- BaMg5Sb4 (space group P-3m1, No. 164): r2SCAN+rVV10 modulus of rigidity (G) 20 GPa, modulus of elasticity 53 GPa
- BaZr(PO4)2 (0001) surface (space group P-3m1, No. 164): DFT (r2SCAN) ionization energy 5.30 eV
- SiBrCl2 (space group C2/m, No. 12): hybrid DFT (HSE06) magnetic moment per atom 0.00 μB/atom
- ordered Mg0.75Hg0.25Se (space group P-43m, No. 215): r2SCAN+rVV10 atomic volume 26.7 Å^3/atom
- silver tin diselenide (space group R-3m, No. 166): r2SCAN+rVV10 orientationally averaged coefficient of linear thermal expansion α_L at 300 K from fully quasiharmonic r²SCAN calculations 21.7 ×10⁻⁶ K⁻¹, degree of cancellation of the positive thermal expansivity contribution by negative-γ phonon modes at T = 300 K (r2SCAN meta-GGA) 0.00 %, Young's modulus times the square of the dispersion-corrected r2SCAN mean linear thermal expansion coefficient at 300 K 27.5 J/(m³ K²)
- LiMo2O4 (space group Imma): HSE06, on the structure from r2SCAN+U, of the electrons alone, at long wavelengths refractive index (RI) 2.463, Δn 0.170
- CaLa2In3 (space group P-3m1, No. 164): DFT (r2SCAN) enthalpy of formation -0.63 eV per atom
- NiRhSn4 (space group P4/mmm, No. 123): DFT (r2SCAN) modulus of rigidity (G) 40 GPa, modulus of elasticity 105 GPa
- CdBeSe2 (space group I-42d, No. 122), temperature: 300: r2SCAN+rVV10 lattice contribution to the c-axis thermal conductivity at 300 K from Boltzmann transport theory at the r2SCAN level 6.31 W/(m·K)
- Na2Mn3O7 (space group P-1, No. 2), temperature: 300, grain: 50, mass of: Na, mass: 108.0: Boltzmann equation in r2SCAN+U, with Na's mass set to 108 (remark: without scattering by spins) Tr(κ_ph)/3 at T = 300 K from the phonon Boltzmann equation at the r2SCAN+U level, with one atomic species assigned a different mass 3.99 W/(m·K), largest eigenvalue of the κ_l tensor at 300 K (Peierls–Boltzmann equation, r2SCAN+U, mass of one species rescaled) 5.13 W/(m·K), lowest directional κ_L at 300 K (r2SCAN+U, phonon BTE, one element's mass altered) 2.36 W/(m·K), ratio of κ_ph in the most conductive direction to that in the least conductive at 300 K with one element assigned a different mass (BTE, r2SCAN with Hubbard U) 2.17, average κ_L without isotope scattering at 300 K (r2SCAN+U BTE, one element's mass changed) 4.00 W/(m·K), a-axis lattice thermal conductivity at 300 K (BTE, r2SCAN+U, atomic mass of one element modified) 3.13 W/(m·K)
- GaTi3N4 (space group Pm-3m, No. 221): phonons alone in r2SCAN, at 300 K electron λ_mfp (300 K, r2SCAN, any SOC correction applied) 2.8 nm, resistivity due to electron-phonon scattering at 300 K 29.43 μΩ·cm
- La4MgMo2O12 (space group P-1, No. 2): r2SCAN+U largest atomic magnetic moment 0.49 μB, saturation magnetization 0.00 T, energy gain of the FM state over the most stable alternative spin configuration -1 meV per magnetic atom
- beryllium oxide (space group F-43m, No. 216): DFT (r2SCAN) calculated direct band gap 8.49 eV; vs observed: BeO (wurtzite, P63mc): band gap = 10.59 eV
- VMo7 (space group P4/mmm, No. 123): DFT (r2SCAN) r2SCAN square-wire resistivity ρ (w = 8 nm, T = 300 K, any SOC correction included) 15.8 μΩ·cm, electron mean free time in the Drude model at 300 K 14.4 fs, phonon contribution to the resistivity at 77 K from Ziman's formula with the r2SCAN functional and any spin-orbit coupling (SOC) correction 0.62 μΩ·cm, r2SCAN plasma frequency 7.27 eV, temperature coefficient of the phonon-limited resistivity at 300 K (r2SCAN, with any spin-orbit correction) 0.389 % per K, maximum-to-minimum directional resistivity ratio from r2SCAN with any spin-orbit coupling correction 1.05
- Fe13Pt3 (space group Pm-3m, No. 221): DFT (r2SCAN) magnetic moment per atom 2.44 μB/atom
- Y2Pd2Al (space group Immm, No. 71): phonons alone in r2SCAN, at 300 K electron MFP at 300 K from r²SCAN 5.6 nm